Computed values

TASK run on vacant C site near the interface of SiO2 on 4H-SiC(1-100), depth 0.2 Å on the 4H-SiC side of interface 1, 1O+3Si coordination (remark: one site in one model; one charge is only metastable; the defect moves or rebonds away from this site; its rebonding leaves an atom further out short of a bond; the same calculation in HSE06 missed its lab check) finished: ε(+2/+1) − E_VBM, 4H-SiC = -0.85 eV, ε(0/-1) − E_VBM, 4H-SiC = 3.67 eV